Computed values

CaCuO(AsO4) (P212121) was studied in DFT (r2SCAN), where its r2SCAN gap without SOC equals 0.78 eV.

InAg2GeS4 (I-4, tetragonal) was studied in DFT (r2SCAN), where its wavelength of the reflectance dip equals 470 nm and its dip reflectivity R_dip equals 21 %.